{"compound": "LiAl7", "space_group": "No. 225", "method": "r²SCAN", "ρph(300 K) along the best-conducting direction (r2SCAN) [micro-ohm cm]": 4.81, "ρ_max/ρ_min over crystal directions in r2SCAN": 1.00, "Ziman resistivity ρe-ph at T = 77 K (r²SCAN) [micro-ohm cm]": 0.42, "phonon-limited temperature coefficient of resistivity α (r2SCAN, 300 K) [% per K]": 0.402, "τ_Drude (300 K, r2SCAN) [fs]": 12.5, "unscreened plasma frequency ωp from the r²SCAN functional [eV]": 9.03}
{"compound": "KHg2", "space_group": "Imma", "method": "r²SCAN", "ρph(300 K) along the best-conducting direction (r2SCAN) [micro-ohm cm]": 47.70, "ρ_max/ρ_min over crystal directions in r2SCAN": 1.41, "Ziman resistivity ρe-ph at T = 77 K (r²SCAN) [micro-ohm cm]": 14.08, "phonon-limited temperature coefficient of resistivity α (r2SCAN, 300 K) [% per K]": 0.335, "τ_Drude (300 K, r2SCAN) [fs]": 4.7, "unscreened plasma frequency ωp from the r²SCAN functional [eV]": 4.28}
{"compound": "scandium monoxide", "space_group": "No. 194", "method": "r²SCAN", "ρph(300 K) along the best-conducting direction (r2SCAN) [micro-ohm cm]": 14.15, "ρ_max/ρ_min over crystal directions in r2SCAN": 4.40, "Ziman resistivity ρe-ph at T = 77 K (r²SCAN) [micro-ohm cm]": 2.04, "phonon-limited temperature coefficient of resistivity α (r2SCAN, 300 K) [% per K]": 0.421, "τ_Drude (300 K, r2SCAN) [fs]": 8.4, "unscreened plasma frequency ωp from the r²SCAN functional [eV]": 4.46}
{"compound": "ScMg2AlB8", "space_group": "P6/mmm", "method": "r²SCAN", "ρph(300 K) along the best-conducting direction (r2SCAN) [micro-ohm cm]": 6.67, "ρ_max/ρ_min over crystal directions in r2SCAN": 3.49, "Ziman resistivity ρe-ph at T = 77 K (r²SCAN) [micro-ohm cm]": 0.24, "relative temperature coefficient of the electron-phonon resistivity, d(ln ρ)/dT, at room temperature [% per K]": 0.580, "τ_Drude (300 K, r2SCAN) [fs]": 24.0, "unscreened plasma frequency ωp from the r²SCAN functional [eV]": 4.83}
{"compound": "Lu3Sc4MgIr8", "space_group": "No. 123", "method": "r²SCAN", "ρph(300 K) along the best-conducting direction (r2SCAN) [micro-ohm cm]": 2.68}
{"compound": "Li2MgHg", "space_group": "Fm-3m", "method": "r²SCAN", "ρph(300 K) along the best-conducting direction (r2SCAN) [micro-ohm cm]": 10.41, "ρ_max/ρ_min over crystal directions in r2SCAN": 1.00, "Ziman resistivity ρe-ph at T = 77 K (r²SCAN) [micro-ohm cm]": 1.92, "phonon-limited temperature coefficient of resistivity α (r2SCAN, 300 K) [% per K]": 0.365, "τ_Drude (300 K, r2SCAN) [fs]": 8.6, "unscreened plasma frequency ωp from the r²SCAN functional [eV]": 7.41}